Calculated properties

| Crystal | Symmetry | Case | Theory | Result |
|---|---|---|---|---|
| spinel In2MnO4 | - | neutral manganese-on-indium antisite defect (Mn_In), periodic cell with 28 atoms | HSE03 | calculated largest spacing between adjacent energy levels near the Fermi level 1.681 eV; calculated highest occupied to lowest unoccupied eigenvalue gap 1.681 eV; total spin moment ms of the cell 4 Bohr magnetons; maximum site-projected spin moment 4.541 Bohr magnetons |
| ZrHfO4 | C2/m | - | HSE06 | calculated largest spacing between adjacent energy levels near the Fermi level 5.799 eV; calculated highest occupied to lowest unoccupied eigenvalue gap 5.799 eV |
| W3VTi2N6 | Imm2 | - | r2SCAN | formation energy referenced to the Imm2 phases of VWN2 and TiWN2 -6.017 meV per atom |
| GeSiO4 | P-42_1m | (1 0 0)-oriented surface, d_slab = 4.3 Å | HSEsol | ionization potential 10.0 eV |
| FeCo | P2_1/m | neutral iron-on-cobalt antisite defect (Fe_Co), periodic cell with 32 atoms | r2SCAN | mean outward displacement of first-shell atoms from the defect site 0.006 Å; largest displacement of a host atom 0.024 Å |
| Cu3Mn2 | C2/m | - | PBE | total magnetic moment per atom 1.3 Bohr magnetons per atom |
| Sn2SiGe | Imm2 | - | GFN1-xTB (tight binding) | bulk modulus 65 GPa |
| Al2RuNb | I-4m2 | - | WC | DOS within ~0.4 eV of EF 0.527 states/eV per atom |